Calculated properties

Within r2SCAN, PtGaO4 in I41md, No. 109 is found to have a relative mass loss Δm/m_0 for the first O2 release step of 2.4 %.
Within PBEsol, CaTi3O in Cmcm, No. 63 is found to have a weighted surface energy γ̄ (Wulff shape) of 1.28 J/m2, an area fraction of the dominant facet family in the Wulff shape of 31 %, a flatness of the crystal's equilibrium form of 1.157, a Wulff shape elongation of 1.27, a sphericity (Wulff construction) of 0.93 and a ΔE_f (5 nm particle) of -0.764 eV/atom.
Within r2SCAN, HfTi2Ge in P42/n, No. 86 is found to have a bulk modulus B_0 of 127 GPa.
Within HSE06 with spin-orbit coupling where it matters, at 300 K, Cu2In2SeS3 in C2, No. 5 is found to have a HSE06 hole DOS mass of 1.49 m₀.
stannite Cu2MgSnSe4 was studied in HSE06, where its computed band gap E_g equals 0.98 eV.
Within r2SCAN, Ti2MoIr (1 1 0) in Fm-3m, No. 225 is found to have a WF of 4.42 eV.
Within HSE06, a neutral O vacancy (VO) in Ag2PbO2 in C2/c, No. 15 (O-rich) is found to have a formation energy of 2.27 eV.
Hf4AlC2 in Cmcm, No. 63 was studied in PBEsol, where its magnetization M equals 0.00 μB per atom.
Within r2SCAN, TaW2Si6 in C222, No. 21 is found to have a crystal density of 9.68 g cm⁻³, an energy relative to the most stable decomposition products of 55 meV per atom, a crystal binding energy relative to isolated atoms of 6.07 eV/atom and a D(E_F) of 0.21 per eV per atom.
Ba5Ga4Se10 in C2, No. 5 was studied in HSE06, where its computed minimum direct band gap equals 2.81 eV and its computed E_gap with SO coupling equals 2.71 eV.
Within PBEsol, Cu2MgSiTe4 in I-42m, No. 121 is found to have a magnetization M of 0.00 μB per atom.
N at an interstitial site (N_i) in Ga2SiTe in I-42d, No. 122 was studied in r2SCAN+rVV10, where its ΔV on adding one N atom equals 3.6 Å³ and its change in total magnetic moment of the cell on adding one N atom equals 1 Bohr magnetons.
UAl3 in Pm-3m, No. 221 (treated as non-magnetic) was studied in r2SCAN, where its crystal density equals 7.04 g cm⁻³, its crystal binding energy relative to isolated atoms equals 4.14 eV/atom and its D(E_F) equals 1.774 per eV per atom. Experiment gives UAl3 (AuCu3 type, Pm-3m) a density of 6.7 g/cm³ (X-ray density).
Within PBEsol-1/2, AgP15 in P-1, No. 2 is found to have a PBEsol-1/2 lowest direct band gap minus fundamental band gap of 0.16 eV.
Within r2SCAN+rVV10, TbSbTe in P4/nmm, No. 129 is found to have a bulk modulus B_0 of 69 GPa.
Within r2SCAN, AlTiN2 in R-3m, No. 166 is found to have a bulk modulus B_0 of 281 GPa.